Q: What does GAM give for KIrSe2 (P-3m1)?
A: The single-crystal elastic constant C13 is 25.60 GPa, the single-crystal elastic constant C33 is 74.73 GPa, the single-crystal elastic constant C44 is 23.29 GPa, the Poisson's ratio ν_H in the Hill approximation is 0.253, the aggregate compressional wave velocity V_P is 3.728 km s⁻¹ and the isotropic aggregate V_S is 2.144 km s⁻¹.

Task: estimate the GGA-PBEsol result for Ac2SeTeF2 (P-3m1, no. 164).
Answer: single-crystal elastic constant C13 42.45 GPa, single-crystal elastic constant C33 104.1 GPa, single-crystal elastic constant C44 43.72 GPa, Poisson's ratio ν_H in the Hill approximation 0.268, aggregate compressional wave velocity V_P 4.024 km s⁻¹ and isotropic aggregate V_S 2.265 km s⁻¹

Q: What does rVV10 give for VNb3S8 (P-6m2, no. 187)?
A: The single-crystal elastic constant C13 is 12.50 GPa, the single-crystal elastic constant C33 is 50.99 GPa, the single-crystal elastic constant C44 is 10.98 GPa, the maximum site-projected spin moment is 0.853 Bohr magnetons and the Poisson's ratio ν_H in the Hill approximation is 0.269.

Q: What does GGA-PBEsol give for Cu2NiBa (R-3m, no. 166)?
A: The single-crystal elastic constant C13 is 20.41 GPa, the single-crystal elastic constant C33 is 105.6 GPa, the single-crystal elastic constant C44 is 8.64 GPa and the Poisson's ratio ν_H in the Hill approximation is 0.334.

Q: What does r²SCAN give for infinite-layer nickelate NiGdO2?
A: The single-crystal elastic constant C13 is 68.74 GPa, the single-crystal elastic constant C33 is 269.0 GPa, the single-crystal elastic constant C44 is 43.95 GPa, the maximum site-projected spin moment is 6.757 Bohr magnetons, the Poisson's ratio ν_H in the Hill approximation is 0.302 and the aggregate compressional wave velocity V_P is 5.639 km s⁻¹.

Task: estimate the GGA-PBEsol result for Ta2Li2Se3S (P3m1, no. 156).
Answer: single-crystal elastic constant C13 40.95 GPa, single-crystal elastic constant C33 116.8 GPa, single-crystal elastic constant C44 48.09 GPa, Poisson's ratio ν_H in the Hill approximation 0.217, aggregate compressional wave velocity V_P 4.413 km s⁻¹ and isotropic aggregate V_S 2.653 km s⁻¹

Task: estimate the r²SCAN result for GaBiTeO6 (P312, no. 149).
Answer: single-crystal elastic constant C13 99.13 GPa, single-crystal elastic constant C33 187.8 GPa, single-crystal elastic constant C44 75.60 GPa, Poisson's ratio ν_H in the Hill approximation 0.304, aggregate compressional wave velocity V_P 5.813 km s⁻¹ and isotropic aggregate V_S 3.084 km s⁻¹

Q: What does r²SCAN give for LuBaTe2Br (P4/mmm, no. 123)?
A: The single-crystal elastic constant C13 is 14.05 GPa, the single-crystal elastic constant C33 is 95.89 GPa, the single-crystal elastic constant C44 is 14.04 GPa, the Poisson's ratio ν_H in the Hill approximation is 0.274, the aggregate compressional wave velocity V_P is 3.460 km s⁻¹ and the isotropic aggregate V_S is 1.931 km s⁻¹.

Task: estimate the GGA-PBEsol result for MoMgN2 (R-3m, no. 166) (at the lattice parameters of MgTiN2).
Answer: single-crystal elastic constant C13 169.1 GPa, single-crystal elastic constant C33 441.0 GPa, single-crystal elastic constant C44 155.7 GPa, Poisson's ratio ν_H in the Hill approximation 0.243, aggregate compressional wave velocity V_P 8.469 km s⁻¹ and isotropic aggregate V_S 4.932 km s⁻¹

Task: estimate the GGA-PBEsol result for LuKS2 (P6_3/mmc, no. 194).
Answer: single-crystal elastic constant C13 24.79 GPa, single-crystal elastic constant C33 87.09 GPa, single-crystal elastic constant C44 28.41 GPa, Poisson's ratio ν_H in the Hill approximation 0.234, aggregate compressional wave velocity V_P 4.337 km s⁻¹ and isotropic aggregate V_S 2.557 km s⁻¹

Q: What does GGA-PBEsol give for SnAgPd2 (P4/mmm, no. 123) (at the lattice parameters of Pd2CuSn)?
A: The single-crystal elastic constant C13 is 209.0 GPa, the single-crystal elastic constant C33 is 284.7 GPa, the single-crystal elastic constant C44 is 89.97 GPa, the Poisson's ratio ν_H in the Hill approximation is 0.372, the aggregate compressional wave velocity V_P is 5.141 km s⁻¹ and the isotropic aggregate V_S is 2.323 km s⁻¹.

Q: What does r²SCAN give for Sr2Cs2AsSb (P4mm, no. 99)?
A: The single-crystal elastic constant C13 is 11.90 GPa, the single-crystal elastic constant C33 is 28.44 GPa, the single-crystal elastic constant C44 is 4.15 GPa, the Poisson's ratio ν_H in the Hill approximation is 0.302, the aggregate compressional wave velocity V_P is 2.663 km s⁻¹ and the isotropic aggregate V_S is 1.418 km s⁻¹.

Q: What does GGA-PBEsol give for LiGeBiS3 (P3m1)?
A: The single-crystal elastic constant C13 is 28.89 GPa, the single-crystal elastic constant C33 is 72.59 GPa, the single-crystal elastic constant C44 is 25.45 GPa and the Poisson's ratio ν_H in the Hill approximation is 0.261.

Task: estimate the r²SCAN result for YMg4Eu3 (P4/mmm, no. 123).
Answer: single-crystal elastic constant C13 22.25 GPa, single-crystal elastic constant C33 34.05 GPa, single-crystal elastic constant C44 29.61 GPa, maximum site-projected spin moment 7.058 Bohr magnetons and Poisson's ratio ν_H in the Hill approximation 0.251

Q: What does r²SCAN give for IrNi3Cu2 (P-3m1)?
A: The single-crystal elastic constant C13 is 126.6 GPa, the single-crystal elastic constant C33 is 359.4 GPa, the single-crystal elastic constant C44 is 70.71 GPa, the maximum site-projected spin moment is 0.797 Bohr magnetons, the Poisson's ratio ν_H in the Hill approximation is 0.324 and the aggregate compressional wave velocity V_P is 5.218 km s⁻¹.

Q: What does GGA-PBEsol give for PdNi2Sn (P4/mmm)?
A: The single-crystal elastic constant C13 is 146.8 GPa, the single-crystal elastic constant C33 is 246.4 GPa, the single-crystal elastic constant C44 is 102.7 GPa, the Poisson's ratio ν_H in the Hill approximation is 0.313, the aggregate compressional wave velocity V_P is 5.261 km s⁻¹ and the isotropic aggregate V_S is 2.744 km s⁻¹.

Q: What does r²SCAN give for Ni6CoFe (P4/mmm, no. 123)?
A: The single-crystal elastic constant C13 is 172.8 GPa, the single-crystal elastic constant C33 is 297.9 GPa, the single-crystal elastic constant C44 is 137.6 GPa, the maximum site-projected spin moment is 3.182 Bohr magnetons, the orbital moment of the most magnetic element is 0.051 Bohr magnetons and the Poisson's ratio ν_H in the Hill approximation is 0.295.

Q: What does r²SCAN give for TiCu2Al (P4/mmm)?
A: The single-crystal elastic constant C13 is 117.0 GPa, the single-crystal elastic constant C33 is 179.6 GPa, the single-crystal elastic constant C44 is 111.5 GPa, the maximum site-projected spin moment is 0.746 Bohr magnetons, the Poisson's ratio ν_H in the Hill approximation is 0.276 and the aggregate compressional wave velocity V_P is 6.196 km s⁻¹.

Task: estimate the GGA-PBEsol result for Zn2MgBa (R3m, no. 160).
Answer: single-crystal elastic constant C13 18.06 GPa, single-crystal elastic constant C33 41.60 GPa, single-crystal elastic constant C44 9.91 GPa, Poisson's ratio ν_H in the Hill approximation 0.285, aggregate compressional wave velocity V_P 3.415 km s⁻¹ and isotropic aggregate V_S 1.872 km s⁻¹

Task: estimate the GGA-PBEsol result for AlNb2 (I4/mmm, no. 139).
Answer: single-crystal elastic constant C13 112.2 GPa, single-crystal elastic constant C33 248.5 GPa, single-crystal elastic constant C44 43.75 GPa, Poisson's ratio ν_H in the Hill approximation 0.343, aggregate compressional wave velocity V_P 5.830 km s⁻¹ and isotropic aggregate V_S 2.848 km s⁻¹

Q: What does GGA-PBEsol give for CaBeNH (P3m1)?
A: The single-crystal elastic constant C13 is 50.55 GPa, the single-crystal elastic constant C33 is 93.16 GPa, the single-crystal elastic constant C44 is 81.64 GPa, the Poisson's ratio ν_H in the Hill approximation is 0.236, the aggregate compressional wave velocity V_P is 7.819 km s⁻¹ and the isotropic aggregate V_S is 4.594 km s⁻¹.

Q: What does r²SCAN give for AlCa2AgTe4 (I-42m, no. 121)?
A: The single-crystal elastic constant C13 is 30.70 GPa, the single-crystal elastic constant C33 is 48.14 GPa, the single-crystal elastic constant C44 is 1.62 GPa, the Poisson's ratio ν_H in the Hill approximation is 0.441, the aggregate compressional wave velocity V_P is 3.100 km s⁻¹ and the isotropic aggregate V_S is 1.006 km s⁻¹.

Q: What does GGA-PBEsol give for RuCo3La2Ge4 (P-4m2, no. 115)?
A: The single-crystal elastic constant C13 is 90.08 GPa, the single-crystal elastic constant C33 is 168.7 GPa, the single-crystal elastic constant C44 is 74.71 GPa, the maximum site-projected spin moment is 0.528 Bohr magnetons, the Poisson's ratio ν_H in the Hill approximation is 0.276 and the aggregate compressional wave velocity V_P is 5.037 km s⁻¹.

Q: What does r²SCAN give for Sc2Sr3O5Te (P4/mmm, no. 123)?
A: The single-crystal elastic constant C13 is 46.03 GPa, the single-crystal elastic constant C33 is 111.5 GPa, the single-crystal elastic constant C44 is 41.64 GPa, the Poisson's ratio ν_H in the Hill approximation is 0.266, the aggregate compressional wave velocity V_P is 5.636 km s⁻¹ and the isotropic aggregate V_S is 3.183 km s⁻¹.

Task: estimate the GGA-PBEsol result for Li3AsS3Te (R3m, no. 160).
Answer: single-crystal elastic constant C13 6.43 GPa, single-crystal elastic constant C33 9.60 GPa, single-crystal elastic constant C44 6.24 GPa, Poisson's ratio ν_H in the Hill approximation 0.281, aggregate compressional wave velocity V_P 2.527 km s⁻¹ and isotropic aggregate V_S 1.395 km s⁻¹

Q: What does GGA-PBEsol give for Sc2AsBi (P4/mmm, no. 123)?
A: The single-crystal elastic constant C13 is 26.47 GPa, the single-crystal elastic constant C33 is 177.5 GPa, the single-crystal elastic constant C44 is 28.59 GPa, the Poisson's ratio ν_H in the Hill approximation is 0.263, the aggregate compressional wave velocity V_P is 4.464 km s⁻¹ and the isotropic aggregate V_S is 2.530 km s⁻¹.

Q: What does r²SCAN give for Cu2Nb (I4/mmm, no. 139)?
A: The single-crystal elastic constant C13 is 144.6 GPa, the single-crystal elastic constant C33 is 210.7 GPa, the single-crystal elastic constant C44 is 105.9 GPa, the Poisson's ratio ν_H in the Hill approximation is 0.349, the aggregate compressional wave velocity V_P is 5.229 km s⁻¹ and the isotropic aggregate V_S is 2.521 km s⁻¹.

Q: What does GGA-PBEsol give for LiLaSe2 (R-3m)?
A: The single-crystal elastic constant C13 is 24.61 GPa, the single-crystal elastic constant C33 is 51.54 GPa, the single-crystal elastic constant C44 is 17.37 GPa, the Poisson's ratio ν_H in the Hill approximation is 0.281, the aggregate compressional wave velocity V_P is 3.658 km s⁻¹ and the isotropic aggregate V_S is 2.019 km s⁻¹.

Task: estimate the GGA-PBEsol result for Na2MgTiS4 (I-42m).
Answer: single-crystal elastic constant C13 14.59 GPa, single-crystal elastic constant C33 116.2 GPa, single-crystal elastic constant C44 3.85 GPa and Poisson's ratio ν_H in the Hill approximation 0.365

Task: estimate the r²SCAN result for Al4P2AsSb (P3m1, no. 156).
Answer: single-crystal elastic constant C13 35.71 GPa, single-crystal elastic constant C33 162.2 GPa, single-crystal elastic constant C44 34.17 GPa, Poisson's ratio ν_H in the Hill approximation 0.262, empirical Vickers hardness estimate 6.444 GPa and aggregate compressional wave velocity V_P 6.344 km s⁻¹

Q: What does GAM give for ScCd2CuTe4 (I-42m, no. 121)?
A: The single-crystal elastic constant C13 is 25.97 GPa, the single-crystal elastic constant C33 is 41.12 GPa, the single-crystal elastic constant C44 is 15.94 GPa, the Poisson's ratio ν_H in the Hill approximation is 0.329, the aggregate compressional wave velocity V_P is 3.111 km s⁻¹ and the isotropic aggregate V_S is 1.572 km s⁻¹.

Task: estimate the LDA result for Ca2PdH4 (I4/mmm).
Answer: single-crystal elastic constant C13 35.16 GPa, single-crystal elastic constant C33 114.0 GPa, single-crystal elastic constant C44 29.67 GPa, Poisson's ratio ν_H in the Hill approximation 0.251, aggregate compressional wave velocity V_P 5.224 km s⁻¹ and isotropic aggregate V_S 3.012 km s⁻¹